DFT results

Q: What does PBE0@PBE give for ordered AlP0.5As0.5 (F-43m)?
A: The theoretical bandgap is 2.74 eV.

Q: What does HSE06@PBE give for NaLiB2O4 (I-4) (-1.2% uniaxial strain parallel to [110])?
A: The theoretical bandgap is 8.56 eV.

Q: What does PBEsol give for a 2D sheet of VSnSe4 (uniaxial strain ε_yy = +0.5%, y in-plane and ⊥ shortest lattice vector)?
A: The theoretical bandgap is 0.00 eV.

Q: What does PBEsol0 give for WMoS3Se (P3m1) (+0.8% isotropic strain within the (0001) plane)?
A: The theoretical bandgap is 1.65 eV.

Q: What does WC give for a 2D sheet of HfZrS2Se2 (biaxial strain ε_∥ = +1%)?
A: The theoretical bandgap is 0.63 eV.

Task: estimate the AM05 result for MoSi2-type Hf2Cu (I4/mmm).
Answer: theoretical bandgap 0.00 eV

Q: What does PBEsol give for a 2D sheet of ordered W0.5Mo0.5O3 (uniaxial strain ε_yy = -1%, y in-plane and ⊥ shortest lattice vector)?
A: The theoretical bandgap is 0.81 eV.

Q: What does PBEsol give for Th2P2SeS (P21/m) (at 2 GPa)?
A: The theoretical bandgap is 0.00 eV.